* cubic BaF2 (space group Fm-3m), (111) surface, 10.9 Å film: PBE surface energy 0.27 J/m² [lab value: surface energy 0.28 J/m² ((111) face, cleavage)]
* BN (space group Fmm2), two-dimensional crystal, 5L: GLLB-SC hole mass (harmonic mean over directions) 1.543 m_e
* Na₂MoO₄ (space group Fd3̄m): PBEsol energy of formation -2.08 eV per atom [lab value: formation enthalpy -1466 kJ/mol (298 K)]
* InGa₂SbAs₂ (space group P3m1), (112̄0) facet, 10.7 Å thin film: AM05 (remark: doubtful: it includes the strain energy of another functional's geometry) surface energy 0.49 J/m²
* GeSnSTe (space group R3m), (112̄0) facet, 6.3 Å thin film: PET-MAD-S 1.6 (machine-learned potential) surface energy 0.41 J/m²
* BiSbS₃ (space group R3m), two-dimensional crystal, 2L: PBE+D3(BJ) mean distance to the nearest neighbour 2.735 Å, height between the outermost atoms 15.72 Å, mean spacing of the layers 9.157 Å
* NiAs-type CrSb (space group P63/mmc), (10-10) surface, 10.3 Å film: PBEsol mean distance to the nearest neighbour 2.682 Å, distance between the film's outermost nuclei 9.161 Å, shortest distance between two atoms 2.675 Å
* HfZrCN (space group R3m), (112̄0) facet, 8.2 Å thin film: r2SCAN (remark: doubtful: it includes the strain energy of another functional's geometry) surface energy 3.26 J/m²
* B1 InP, neutral In antisite on the P site (In(P)), 32-atom simulation cell, In-rich chemical potentials: r2SCAN defect formation energy 0.25 eV
* LiBiSeTe (space group Pmn2₁), (1 0 0) facet, 8.9 Å thin film: SCAN (remark: doubtful: it includes the strain energy of another functional's geometry) surface energy 0.27 J/m²
* MgZnO₂ (space group C2/m), (0 1 0) facet, 4.5 Å thin film: PBEsol electron affinity 4.28 eV
* Ta₂O₅ (space group Cmmm), neutral O vacancy (V(O)) (site 3 of 3), supercell size: 28 atoms: HSE06@PBE computed widest gap near the Fermi level 2.005 eV, computed gap between filled and empty levels 1.949 eV [lab value: undoped Ta2O5 (phase not stated): band gap 3.9 eV]
* Ga₃AlAs₃N (space group Pm): PBEsol mean distance from N to its 4 nearest neighbours 2.060 Å, mean distance from As to its 4 nearest neighbours 2.433 Å
* willemite-II Si₃N₄, Se on the N site (Se(N)), 1 in every 16 substituted: PBEsol (remark: doubtful: it includes the strain energy of another functional's geometry) substitution energy 6.54 eV
* Zn5S3SeTe (space group Imm2), (100) surface, 7.9 Å film: PBEsol electron affinity 3.66 eV
* WMo₂S₆ (space group Cm), two-dimensional crystal, 2L: PBE+D3(BJ) mean distance to the nearest neighbour 2.403 Å, height between the outermost atoms 9.175 Å, mean spacing of the layers 6.037 Å